Q: What does r²SCAN give for a Zn atom (bonded to 5 O; 2.48 Å from the defect) at interstitial H (charge +1; as a hydroxyl; nearest metals Zn at 2.5 Å, In at 2.7 Å, Zn at 2.7 Å, In at 2.8 Å and Ga at 3.1 Å) in amorphous indium gallium zinc oxide with an atomic ratio of In:Ga:Zn = 2:3:1 (remark: not checked against measurements; a learned potential made the glass; includes a lasting rearrangement of the glass; without the cell's charged background, about 0.2 eV higher per unit of positive charge; with the core hole its sign may differ)?
A: The initial-state Zn 1s core-level binding energy shift relative to the Zn average in the defect-free film is -0.34 eV and the initial-state Zn 1s core-level binding energy shift relative to the same atom in the defect-free structure is 0.01 eV.

Q: What does r²SCAN give for a Zn atom (bonded to 4 O; 3.13 Å from the defect) at an O vacancy holding two H (charge +2; as one H on metal and a hydroxyl; the missing O was bonded to 2 Ga and 1 Zn; nearest metals Ga at 1.8 Å, Ga at 1.9 Å, Zn at 3.2 Å, Ga at 3.4 Å and Ga at 3.5 Å) in non-crystalline Ga-Zn oxide of metal composition Ga:Zn = 2:1 (remark: not checked against measurements; a learned potential made the glass; without the cell's charged background, about 0.2 eV higher per unit of positive charge; with the core hole its sign may differ)?
A: The initial-state Zn 1s core-level binding energy shift relative to the Zn average in the defect-free film is 0.04 eV and the initial-state Zn 1s core-level binding energy shift relative to the same atom in the defect-free structure is 0.20 eV.

Task: estimate the r²SCAN result for a Zn atom (bonded to 4 O; 3.63 Å from the defect) at an O vacancy (charge +2; the missing O was bonded to 2 In and 2 Zn; nearest metals In at 2.2 Å, Zn at 2.2 Å, In at 2.3 Å, Zn at 2.8 Å and Zn at 3.4 Å) in non-crystalline In-Zn oxide of metal composition In:Zn = 1:2 (remark: not checked against measurements; a learned potential made the glass; without the cell's charged background, about 0.2 eV higher per unit of positive charge; with the core hole its sign may differ).
Answer: initial-state Zn 1s core-level binding energy shift relative to the Zn average in the defect-free film -0.01 eV and initial-state Zn 1s core-level binding energy shift relative to the same atom in the defect-free structure 0.16 eV

Task: estimate the r²SCAN result for a Zn atom (bonded to 4 O; 2.37 Å from the defect) at interstitial H (charge -1; as a hydroxyl; nearest metals Zn at 2.4 Å, Zn at 2.4 Å, Zn at 2.7 Å, Zn at 2.7 Å and Zn at 3.0 Å) in amorphous In-Zn oxide (In:Zn = 1:5) (remark: not checked against measurements; a learned potential made the glass; it may ionize in a larger cell; metals trap two of the electrons, and in HSE06 such forms are almost never as stable as charge +1; includes a lasting rearrangement of the glass; without the cell's charged background, about 0.2 eV higher per unit of positive charge; with the core hole its sign may differ).
Answer: initial-state Zn 1s core-level binding energy shift relative to the Zn average in the defect-free film -0.02 eV and initial-state Zn 1s core-level binding energy shift relative to the same atom in the defect-free structure -0.10 eV

Q: What does r²SCAN give for a Zn atom (bonded to 4 O; 3.26 Å from the defect) at an O vacancy holding two H (charge 0; as two H on metals; the missing O was bonded to 1 Ga and 3 Zn; nearest metals Ga at 1.8 Å, Zn at 2.1 Å, Zn at 2.2 Å, Zn at 3.1 Å and Zn at 3.2 Å) in non-crystalline Ga-Zn oxide of metal composition Ga:Zn = 1:2 (remark: not checked against measurements; a learned potential made the glass; includes a lasting rearrangement of the glass; with the core hole its sign may differ)?
A: The initial-state Zn 1s core-level binding energy shift relative to the Zn average in the defect-free film is 0.15 eV and the initial-state Zn 1s core-level binding energy shift relative to the same atom in the defect-free structure is -0.13 eV.

Q: What does r²SCAN give for a Zn atom (neighbours O at 1.96, 1.97 and 2.04 Å; H at 1.59 Å; nearest metal Zn at 3.02 Å; 1.59 Å from the defect) at interstitial H (charge -1; as H on metal; nearest metals Zn at 1.6 Å, Ga at 2.2 Å, Ga at 2.6 Å, Ga at 3.0 Å and Zn at 3.1 Å) in amorphous indium gallium zinc oxide with an atomic ratio of In:Ga:Zn = 1:1:4 (remark: not checked against measurements; a learned potential made the glass; usually not the lowest form at this charge; includes a lasting rearrangement of the glass; without the cell's charged background, about 0.2 eV higher per unit of positive charge; with the core hole its sign may differ)?
A: The initial-state Zn 1s core-level binding energy shift relative to the Zn average in the defect-free film is 0.19 eV and the initial-state Zn 1s core-level binding energy shift relative to the same atom in the defect-free structure is 0.06 eV.

Q: What does r²SCAN give for a Zn atom (bonded to 3 O; to 4 O without the defect; 2.51 Å from the defect) at interstitial H (charge -1; as a hydroxyl; nearest metals Ga at 2.4 Å, Zn at 2.5 Å, Ga at 2.8 Å, In at 2.8 Å and Zn at 3.0 Å) in amorphous indium gallium zinc oxide with an atomic ratio of In:Ga:Zn = 1:4:1 (remark: not checked against measurements; a learned potential made the glass; metals trap two of the electrons, and in HSE06 such forms are almost never as stable as charge +1; without the cell's charged background, about 0.2 eV higher per unit of positive charge; with the core hole its sign may differ)?
A: The initial-state Zn 1s core-level binding energy shift relative to the Zn average in the defect-free film is 0.47 eV and the initial-state Zn 1s core-level binding energy shift relative to the same atom in the defect-free structure is 0.19 eV.

Task: estimate the r²SCAN result for a Zn atom (neighbours O at 2.01, 2.01 and 2.08 Å; H at 1.73 Å; nearest metal Zn at 3.05 Å; 1.73 Å from the defect) at an O vacancy holding one H (charge +1; as H on metal; the missing O was bonded to 2 In and 2 Zn; nearest metals Zn at 2.0 Å, In at 2.3 Å, In at 2.3 Å, Zn at 3.0 Å and Zn at 3.1 Å) in amorphous In-Ga-Zn oxide (In:Ga:Zn = 2:1:3) (remark: not checked against measurements; a learned potential made the glass; without the cell's charged background, about 0.2 eV higher per unit of positive charge; with the core hole its sign may differ).
Answer: initial-state Zn 1s core-level binding energy shift relative to the Zn average in the defect-free film 0.82 eV and initial-state Zn 1s core-level binding energy shift relative to the same atom in the defect-free structure 0.50 eV

Q: What does r²SCAN give for a Zn atom (bonded to 4 O; 3.23 Å from the defect) at an O vacancy holding one H (charge -1; as H on metal; the missing O was bonded to 1 In and 3 Zn; nearest metals Zn at 1.9 Å, Zn at 2.1 Å, Zn at 2.1 Å, In at 2.2 Å and Zn at 3.1 Å) in non-crystalline In-Zn oxide of metal composition In:Zn = 1:3 (remark: not checked against measurements; a learned potential made the glass; it may ionize in a larger cell; metals trap two of the electrons, and in HSE06 such forms are almost never as stable as charge +1; without the cell's charged background, about 0.2 eV higher per unit of positive charge; with the core hole its sign may differ)?
A: The initial-state Zn 1s core-level binding energy shift relative to the Zn average in the defect-free film is 0.53 eV and the initial-state Zn 1s core-level binding energy shift relative to the same atom in the defect-free structure is 0.10 eV.

Task: estimate the r²SCAN result for a Zn atom (bonded to 4 O; 3.42 Å from the defect) at interstitial H (charge -1; as H on metal; nearest metals In at 1.9 Å, In at 2.2 Å, Ga at 2.8 Å, Zn at 2.9 Å and In at 2.9 Å) in amorphous indium gallium zinc oxide with an atomic ratio of In:Ga:Zn = 3:1:1 (remark: not checked against measurements; a learned potential made the glass; usually not the lowest form at this charge; without the cell's charged background, about 0.2 eV higher per unit of positive charge; with the core hole its sign may differ).
Answer: initial-state Zn 1s core-level binding energy shift relative to the Zn average in the defect-free film 0.00 eV and initial-state Zn 1s core-level binding energy shift relative to the same atom in the defect-free structure -0.10 eV

Q: What does r²SCAN give for a Zn atom (bonded to 4 O; 3.23 Å from the defect) at interstitial H (charge -1; as H on metal; nearest metals Zn at 1.7 Å, Zn at 1.7 Å, Ga at 2.9 Å, Zn at 3.2 Å and Zn at 3.2 Å) in non-crystalline Ga-Zn oxide of metal composition Ga:Zn = 1:5 (remark: not checked against measurements; a learned potential made the glass; usually not the lowest form at this charge; without the cell's charged background, about 0.2 eV higher per unit of positive charge; with the core hole its sign may differ)?
A: The initial-state Zn 1s core-level binding energy shift relative to the Zn average in the defect-free film is -0.09 eV and the initial-state Zn 1s core-level binding energy shift relative to the same atom in the defect-free structure is -0.30 eV.

Q: What does r²SCAN give for a Zn atom (bonded to 4 O; 3.97 Å from the defect) at interstitial H (charge -1; as a hydroxyl; nearest metals Ga at 2.5 Å, Zn at 2.7 Å, Ga at 2.8 Å, Zn at 2.9 Å and In at 2.9 Å) in amorphous indium gallium zinc oxide with an atomic ratio of In:Ga:Zn = 1:3:6 (remark: not checked against measurements; a learned potential made the glass; metals trap two of the electrons, and in HSE06 such forms are almost never as stable as charge +1; includes a lasting rearrangement of the glass; without the cell's charged background, about 0.2 eV higher per unit of positive charge; with the core hole its sign may differ)?
A: The initial-state Zn 1s core-level binding energy shift relative to the Zn average in the defect-free film is -0.21 eV and the initial-state Zn 1s core-level binding energy shift relative to the same atom in the defect-free structure is 0.05 eV.